First-principles data

According to r2SCAN+rVV10, the etch step *InCl + HCl(g) → *InCl-Cl + H (on 1 O) (HCl splitting its H-Cl bond; once the site has reacted with 1 HCl) on clean a-InGaZnO₄ surface (at a site with one In that starts bonded to O at 1.96, O at 2.01, O at 2.13 and O at 2.22 Å, 1.16 nm² cell) (remark: one patch of a glass that a learned potential made; the reference surface relaxed to a lower form; the site starts with other ligands than the equation's) has a length of the newly formed In–Cl bond in the product of 2.38 Å.